Simulation summary

formula & symmetry & system & method & result \\
\hline
Cd4SeTe3 & R3m & +1% biaxial strain in the (10-10) plane & bond-order (force field) & strain-induced change in total energy 1.331 meV/atom; average in-plane stress (tensile positive) 0.659 GPa \\
W$_{2}$MoSi$_{6}$ & C222 & (100)-plane biaxial strain: -1.6% & PBEsol & strain-induced change in total energy 12.01 meV/atom; average in-plane stress (tensile positive) -9.220 GPa \\
AgAu$_{3}$Cu$_{2}$Sn$_{2}$ & Pm & (001)-plane biaxial strain: +3%, cell clamped out of plane & PET-MAD-S 1.6 (machine-learned potential) & strain-induced change in total energy 20.10 meV/atom; average in-plane stress (tensile positive) 5.476 GPa \\
Ti2Ni & Fd-3m & -1.2% uniaxial strain along [001] & MEAM (force field) & strain-induced change in total energy 0.849 meV/atom; tension-positive uniaxial stress -1.496 GPa \\
t-hafnium(IV) oxide & - & (001)-plane biaxial strain: +1% & rSCAN & strain-induced change in total energy 3.981 meV/atom; average in-plane stress (tensile positive) 6.170 GPa \\
CoNiGeSi & P2$_{1}$ & ε = +3.6% along [010], all other strain components zero & PET-OMAD-S (machine-learned potential) & strain-induced change in total energy 10.81 meV/atom; tension-positive uniaxial stress 7.803 GPa \\
ZnSnCSe & I2$_{1}$2$_{1}$2$_{1}$ & +0.75% uniaxial strain parallel to [010] & PBE & strain-induced change in total energy 0.209 meV/atom; tension-positive uniaxial stress 0.509 GPa \\
Co2Al5 & P63/mmc & +1.6% biaxial strain in the (0001) plane & MEAM (force field) & strain-induced change in total energy 3.299 meV/atom; average in-plane stress (tensile positive) 2.350 GPa \\
Ge$_{2}$Si$_{3}$ & C2/m & (001)-plane biaxial strain: +2% & GFN1-xTB (tight binding) & strain-induced change in total energy 7.653 meV/atom; average in-plane stress (tensile positive) 2.614 GPa \\
beta-InGaO$_{3}$ & - & (010)-plane biaxial strain: +4.5% & PBEsol & strain-induced change in total energy 37.22 meV/atom; average in-plane stress (tensile positive) 10.53 GPa \\
MnZnSe$_{2}$ & C2/m & (001)-plane biaxial strain: +2%, cell clamped out of plane & PET-OMat-S (machine-learned potential) & strain-induced change in total energy 6.870 meV/atom; average in-plane stress (tensile positive) 2.625 GPa \\
InGa$_{2}$AlO$_{6}$ & R3 & (0001)-plane biaxial strain: +1.5%, cell clamped out of plane & MACE-MPA-0 (machine-learned potential) & strain-induced change in total energy 6.803 meV/atom; average in-plane stress (tensile positive) 6.766 GPa \\